Simulation summary

## B1 N1 in F-43m, No. 216, nickel dopant on a boron site, charge 0, spin 3/2, about Td symmetry, nucleus: Ni with 4 N at 1.79 Å, part of the defect and with the most spin
DD-PBE0 on HSE06 geometries results
remark: transition-metal guests' couplings missed their lab check; the orbital term is left out, and may be large
axial ⁶¹Ni hyperfine coupling b (A∥ = a + 2b): 0.00 MHz